Calculated properties

When unstrained Mg3As2 (phase not stated) is measured, the density is 3.15 g/cm³ (298 K).
Q: What does DFT-r2SCAN give for Mg3As2 [Pn-3m] (+2.4% biaxial strain in the (001) plane)?
A: The ρ<sub>calc</sub> is 3.057 g/cm^3, the mean nearest-neighbour distance is 2.699 Å, the distance from arsenic to the closest atom in its first coordination shell is 2.699 Å, the distance from arsenic to the furthest atom in its first coordination sphere is 2.699 Å and the lattice strain Δd/d<sub>0</sub> of the (001) planes is -1.401 %.

Q: What does DFT-PBE give for PbSi<sub>9</sub> [I-4, #82] (shear strain of +1.8% between the [110] and [001] directions) (remark: doubtful)?
A: The electron effective mass is 0.27 m_e.